formula	space group	theory	remark	result
Zn5Se3Cl4	C2/m	a calculation of effective masses (r2SCAN on HSE06's structure, without spin-orbit coupling)	or more	mh* along the heaviest direction 50 mₑ
LiGaO2	Cm	r2SCAN	or more	mh* along the heaviest direction 50 mₑ
orthorhombic MgSeO₄	Imma, #74	r2SCAN	or more	mh* along the heaviest direction 50 mₑ
monoclinic Sr₂PbTiO₆	P2₁/c, #14	r2SCAN	or more	mh* along the heaviest direction 50 mₑ
cubic SnTe₃O₈	Ia3̄, #206	r2SCAN	-	mh* along the heaviest direction 13.07 mₑ; splitting between the top two valence bands at the VBM 0.03 eV; minimum splitting between the top two valence bands near the VBM 0.00 eV; magnitude of the exchange splitting of the valence band edge 0.00 eV
Pd2HfS6	P-3m1	r2SCAN+rVV10	-	mh* along the heaviest direction 1.30 mₑ; splitting between the top two valence bands at the VBM 0.78 eV; minimum splitting between the top two valence bands near the VBM 0.54 eV; magnitude of the exchange splitting of the valence band edge 0.00 eV
rhombohedral LiTi₄Ru₆SnSb₃	R3m, #160	r2SCAN+rVV10	-	mh* along the heaviest direction 3.55 mₑ; splitting between the top two valence bands at the VBM 0.00 eV; minimum splitting between the top two valence bands near the VBM 0.00 eV; magnitude of the exchange splitting of the valence band edge 0.00 eV
orthorhombic Zn₂InOF₅	Cmmm, #65	r2SCAN+rVV10	or more	mh* along the heaviest direction 50 mₑ
KNbS2	P-6m2	r2SCAN+rVV10	-	mh* along the heaviest direction 0.72 mₑ; splitting between the top two valence bands at the VBM 2.77 eV; minimum splitting between the top two valence bands near the VBM 2.67 eV; magnitude of the exchange splitting of the valence band edge 0.00 eV
monoclinic TlTaO₃F₂	Cc, #9	a calculation of effective masses (r2SCAN on HSE06's structure, without spin-orbit coupling)	or more	mh* along the heaviest direction 50 mₑ
trigonal RbNaNb₂Se₄	P3̄m1, #164	r2SCAN+rVV10	-	mh* along the heaviest direction 0.79 mₑ; splitting between the top two valence bands at the VBM 0.82 eV; minimum splitting between the top two valence bands near the VBM 0.53 eV; magnitude of the exchange splitting of the valence band edge 0.00 eV
orthorhombic Ag₅Ta₃F₂₀	Cmm2, #35	a calculation of effective masses (r2SCAN on HSE06's structure, without spin-orbit coupling)	or more	mh* along the heaviest direction 50 mₑ
trigonal ZrSeS	P3m1, #156	r2SCAN+rVV10	-	mh* along the heaviest direction 0.60 mₑ; splitting between the top two valence bands at the VBM 0.00 eV; minimum splitting between the top two valence bands near the VBM 0.00 eV; magnitude of the exchange splitting of the valence band edge 0.00 eV
monoclinic MgZn₄InAlO₈	Pm, #6	r2SCAN	or more	mh* along the heaviest direction 50 mₑ
orthorhombic Bi₂WO₆	Pbcn, #60	r2SCAN	-	mh* along the heaviest direction 4.92 mₑ; splitting between the top two valence bands at the VBM 0.21 eV; minimum splitting between the top two valence bands near the VBM 0.00 eV; magnitude of the exchange splitting of the valence band edge 0.00 eV
monoclinic NaBiSe₂	C2/c, #15	r2SCAN+rVV10	-	mh* along the heaviest direction 1.35 mₑ; splitting between the top two valence bands at the VBM 0.47 eV; minimum splitting between the top two valence bands near the VBM 0.17 eV; magnitude of the exchange splitting of the valence band edge 0.00 eV